First-principles data

HfSnS4 (hafnium tin sulfide) [P-3m1]
functional: CAM-B3LYP
calculated energy band gap: 4.65 eV

Hf2 N2 Se1 [P-3m1]
functional: hybrid DFT (HSE06)
calculated energy band gap: 1.45 eV

Hg2Te2Se3S [Cm], -0.75% biaxial strain in the (001) plane
functional: HSE06+D3(BJ)
calculated energy band gap: 0.93 eV

2H-TaS2 [P6_3/mmc], +3% strain along [11-20], no Poisson relaxation
functional: HSE06+D3(BJ)
calculated energy band gap: 0.00 eV

HfCuSn intermetallic [P6_3mc], +1% axial strain in the [1-100] direction
functional: DFT (PBEsol)
calculated energy band gap: 0.00 eV

Ge1 Pb3 Sn2 Te6 [P1]
functional: WC
calculated energy band gap: 0.37 eV

Ba3Sn2O7 (barium tin oxide) [Cmmm], +2% (001) biaxial strain
functional: hybrid DFT (HSE06)
calculated energy band gap: 3.30 eV

KCdPO4 [I-4]
functional: r²SCAN0
calculated energy band gap: 6.05 eV

Sn2Sc2Se5 [P-3m1]
functional: DFT-LDA
remark: doubtful: the gap is so narrow that the bands may be crossed or inverted
calculated energy band gap: 0.04 eV

alpha-NaFeO2-type SrHfN2, +2% (0001) biaxial strain
functional: hybrid DFT (HSE06)
calculated energy band gap: 1.08 eV

Ca1 O6 Pb1 Sr1 Zr1 [R3], +0.8% axial strain in the [1-100] direction
functional: hybrid DFT (HSE06)
calculated energy band gap: 3.88 eV

MgVBr4 (magnesium vanadium bromide) [P2/m]
functional: PBEsol+DMFT
calculated energy band gap: 3.00 eV

ZrAuAl intermetallic [P6_3/mmc], +3% strain along [11-20], no Poisson relaxation
functional: DFT (PBEsol)
calculated energy band gap: 0.00 eV

LaZnGe (lanthanum zinc germanide) [P6/mmm]
functional: DFT (r2SCAN)
calculated energy band gap: 0.00 eV

Sr2In2O5 [C2/m]
functional: MS-PBEl
calculated energy band gap: 1.96 eV

Fe4Al3 intermetallic [I4/mmm], +1.5% axial strain in the [001] direction
functional: hybrid DFT (HSE06)
calculated energy band gap: 0.00 eV